{"compound": "strontium magnesium silicide SrMgSi", "space_group": "Pnma", "system": "(001)-oriented surface, outermost layer Sr, subsurface Si", "method": "r2SCAN meta-GGA", "outer atoms move out from slab middle (Sr) [Å]": 0.09}
{"compound": "InSb2S4Cl(20-1) slab", "space_group": "C2/m", "system": "outermost layer S, subsurface S, 2 Sb (out of Sb2Cl) and 2 S, from the bulk band edges", "method": "HSE06 hybrid DFT", "ionization energy [eV]": 6.45}
{"compound": "Ba2LaCo2TaO8", "space_group": "P4/mmm", "method": "r2SCAN meta-GGA", "volume [Å³/atom]": 13.6}
{"compound": "bulk Janus 2H-MoSeS", "system": "sulfur on the molybdenum site, under the most favorable growth conditions for the defect", "method": "r2SCAN+rVV10 with HSE06 band edges", "remark": "further charges may be stable", "formation energy with Fermi level at valence band top (charge +1) [eV]": 4.04, "formation energy with Fermi level at valence band top (charge 0) [eV]": 3.85, "formation energy with Fermi level at valence band top (charge -1) [eV]": 4.60, "formation energy with Fermi level at valence band top (charge -2) [eV]": 5.90}
{"compound": "KLi2(OH)3(001) slab", "space_group": "P21/m", "system": "outermost layer H, subsurface O", "method": "r2SCAN+rVV10", "empty surface states below conduction bottom [eV]": 1.09, "tensile surface stress averaged over directions [N/m]": 0.2}
{"compound": "ordered Sn0.5Ge0.5O2", "space_group": "Cmmm", "system": "neutral tin vacancy, Sn-rich growth conditions", "method": "r2SCAN meta-GGA", "formation energy [eV]": 11.04}
{"compound": "cadmium palladium fluoride CdPdF6", "space_group": "R-3", "system": "yttrium-on-cadmium substitution", "method": "HSE06 hybrid DFT", "remark": "further charges may be stable", "transition level above valence band (+1/0) [eV]": 2.98, "transition level below conduction band (+1/0) [eV]": 1.10}
{"compound": "reidite (ZrSiO4)", "space_group": "I41/a", "system": "phosphorus-on-silicon substitution, under the most favorable growth conditions for the defect", "method": "r2SCAN with HSE06 band edges", "remark": "further charges may be stable", "formation energy with Fermi level in mid gap [eV]": -0.23}
{"compound": "lithium gallium chloride LiGaCl4", "space_group": "P21/c", "system": "(010)-oriented surface, outermost layer 2 Cl (out of GaCl3), subsurface GaCl (out of GaCl3), Cl, Li, Li, Cl, GaCl3, GaCl3 and Cl, from the bulk band edges", "method": "HSE06 hybrid DFT", "electron affinity [eV]": 2.99}
{"compound": "gallium nitride GaN", "system": "defect pair of a zinc-on-gallium substitution and a fluorine interstitial defect", "method": "HSE06 hybrid DFT", "remark": "Zn_Ga–F_i can rearrange into a lower defect", "transition level above valence band (0/-1) [eV]": 1.31, "transition level below conduction band (0/-1) [eV]": 1.89, "transition level above valence band (-1/-2) [eV]": 1.45, "transition level below conduction band (-1/-2) [eV]": 1.75}
{"compound": "X1-Y2SiO5", "system": "chlorine-on-oxygen substitution, 4e site (0.11, 0.12, 0.94)", "method": "r2SCAN with HSE06 band edges", "remark": "further charges may be stable", "emission width at 300 K (hole capture at charge 0) [eV]": 0.66}
{"compound": "barium praseodymium zinc oxide BaPr2ZnO5", "space_group": "I4/mcm", "system": "(101)-oriented surface, outermost layer a half layer of O, subsurface Pr, from the bulk band edges", "method": "r2SCAN meta-GGA", "remark": "4f levels left out", "electron affinity [eV]": 1.89}
{"compound": "lanthanum nickel aluminum germanide La2NiAl4Ge2", "space_group": "I4/mmm", "method": "r2SCAN meta-GGA", "magnetisation [T]": 0.065, "spin polarisation at Fermi level [%]": -25}
{"compound": "bismuth oxide BiO2", "space_group": "C2/c", "system": "(110)-oriented surface, outermost layer a half layer of Bi, subsurface O, from the bulk band edges", "method": "r2SCAN meta-GGA", "ionization energy [eV]": 5.75}
{"compound": "B0.964Ga0.036As", "space_group": "F-43m", "system": "random alloy", "method": "r2SCAN meta-GGA", "mean nearest neighbour distances (B–As) [Å]": 2.08, "mean nearest neighbour distances (Ga–As) [Å]": 2.30}
{"compound": "ordered Mg0.75Zn0.25O", "space_group": "Cm", "system": "holmium-on-zinc substitution, under the most favorable growth conditions for the defect", "method": "r2SCAN with HSE06 band edges", "formation energy with Fermi level in mid gap [eV]": 0.25}
{"compound": "SrGeO3", "space_group": "P-1", "system": "hydrogen interstitial defect, under the most favorable growth conditions for the defect", "method": "r2SCAN with HSE06 band edges", "remark": "further charges may be stable", "formation energy with Fermi level at valence band top (charge +1) [eV]": -2.32, "formation energy with Fermi level at valence band top (charge -1) [eV]": 5.64}
{"compound": "BiTe2Br4(010) slab", "space_group": "P-1", "system": "outermost layer Te, subsurface Br, from the bulk band edges", "method": "r2SCAN+rVV10", "electron affinity [eV]": 5.20}
{"compound": "Sb2TeSe2", "space_group": "R-3m", "system": "tellurium vacancy, under the most favorable growth conditions for the defect", "method": "r2SCAN+rVV10 with HSE06 band edges", "remark": "further charges may be stable", "formation energy with Fermi level at valence band top (charge +2) [eV]": 0.36, "formation energy with Fermi level at valence band top (charge 0) [eV]": 1.06}
{"compound": "silver niobium oxide Ag2Nb4O11", "space_group": "R-3c", "system": "(01-12)-oriented surface, outermost layer 0.5 O (out of AgO), subsurface a half layer of NbO, AgO0.5 (out of AgO) and O, from the bulk band edges", "method": "HSE06 hybrid DFT", "electron affinity [eV]": 5.16}
{"compound": "Pb5ZrTi4O15", "space_group": "Cmm2", "system": "(010) surface, ending in half a plane of O over PbTiO, 2 O, PbTiO, 2 O and PbZrO, from the bulk band edges", "method": "HSE06 hybrid DFT", "electron affinity [eV]": 3.29}
{"compound": "CdAlAsSe", "space_group": "R3m", "system": "fluorine-on-selenium substitution", "method": "HSE06 hybrid DFT", "transition level above valence band (+1/-1) [eV]": 1.37, "transition level below conduction band (+1/-1) [eV]": 0.64}
{"compound": "Zn0.25Ni0.75Cr2O4", "space_group": "Fd-3m", "system": "substitutionally disordered alloy", "method": "r2SCAN+U", "mean nearest neighbour distances (Zn–O) [Å]": 1.97, "mean nearest neighbour distances (Ni–O) [Å]": 1.97}
{"compound": "ordered In0.5Al0.5As", "space_group": "R3m", "system": "magnesium-on-aluminum substitution", "method": "r2SCAN+rVV10 with HSE06 band edges", "transition level above valence band (0/-1) [eV]": 0.04, "transition level below conduction band (0/-1) [eV]": 1.34}
{"compound": "yttrium iridium oxide Y2IrO6", "space_group": "P21/c", "system": "(010)-oriented surface, outermost layer O, subsurface O and Y", "method": "r2SCAN meta-GGA", "surface energy [J/m2]": 1.05}
{"compound": "LiMg2Tl intermetallic", "space_group": "Fm-3m", "system": "(100)-oriented surface, outermost layer a half layer of Mg, subsurface LiTl", "method": "r2SCAN meta-GGA", "work function [eV]": 3.45}
{"compound": "FeIn(BO3)2(01-12) slab", "space_group": "R-3", "system": "outermost layer a half layer of B2O2, subsurface 2 O, from the bulk band edges", "method": "HSE06 hybrid DFT", "ionization energy [eV]": 8.71}
{"compound": "C4H4CdN4O6", "space_group": "P21/c", "system": "(001) surface, ending in O (out of CHO) over O, N (out of HN), O (out of HO) and O, from the bulk band edges", "method": "r2SCAN+rVV10", "electron affinity [eV]": 5.46}
{"compound": "magnesium cadmium oxide Mg2CdO3", "space_group": "P-3m1", "system": "(10-11)-oriented surface, outermost layer a half layer of O, subsurface Cd, from the bulk band edges", "method": "HSE06 hybrid DFT", "electron affinity [eV]": 2.48}
{"compound": "platinum germanide Pt3Ge", "space_group": "C2/m", "system": "(001)-oriented surface, outermost layer Ge, subsurface 2 Pt", "method": "r2SCAN meta-GGA", "work function [eV]": 4.93}
{"compound": "La2Ru2Ga3", "space_group": "P-1", "system": "(001) surface, ending in Ga over La", "method": "r2SCAN meta-GGA", "surface energy [J/m2]": 1.16}
{"compound": "silver palladium fluoride AgPdF6", "space_group": "P-1", "system": "(100)-oriented surface, outermost layer F, subsurface 2 F, from the bulk band edges", "method": "r2SCAN meta-GGA", "electron affinity [eV]": 8.45}